First-principles data

At the MACE-MPA-0 (machine-learned potential) level, Zr2HfSiO8 in Cmmm shows a volume of 11.7 Å³/atom.

According to PET-MAD-S 1.6+D3(BJ) (machine-learned potential), NbBiLi2O6 in R3, no. 146 has a volume of 10.8 Å³/atom.

According to PBE, Ba2SnTiO6 in P4/mmm (at 8 GPa) has a volume of 13.2 Å³/atom.

At the PBEsol level, Li2GeMoO6 in R-3, no. 148 shows a volume of 9.5 Å³/atom.